DFT results

formula, space group, system, theory, remark, result
rutile SnO2, P42/mnm, "Zn on Sn's site next to interstitial H, charge 0, spin 1/2, about C1 symmetry, nucleus: Sn with 6 O at 2.05 to 2.08 Å, 4.85 Å from the atom with the most spin", DD-PBE0 on HSE06 geometries, -, net spin on the atom (in its Voronoi cell) 0.000 electrons
silyl-transfer reaction ZrF4 + SiH2Cl2 → Zr(SiHCl2)F3 + HF in the gas phase, -, -, PW6B95-D3(BJ)//ωB97X-D3(BJ), not checked against measurements; an atom bridges the metal and another atom in the product, reaction enthalpy at 298 K 210.1 kJ/mol
Hf1 O2, P4_2/nmc, Li dopant on a Hf site, r2SCAN, -, "unpaired electrons (charge +2) 1; unpaired electrons (charge +1) 0.0; unpaired electrons (charge -1) 0.0; unpaired electrons (charge -3) 0.0; local moment on the Li atom (charge +2, in its PAW sphere) 0.00 μB"
a C dangling bond (backed by three Si) near the interface of SiO2 on the polar faces of 4H-SiC (model 3), -, "0.7 Å into the 4H-SiC from interface 2, the C face, (000-1), of 4H-SiC against SiO2, total charge +1, reaction: C-H → bare C + H in a nearby bond", r2SCAN, one path at one site in one model; the bonds that change differ from those named; the products have a lower arrangement; the same calculation in HSE06 missed its lab check, reverse barrier 0.74 eV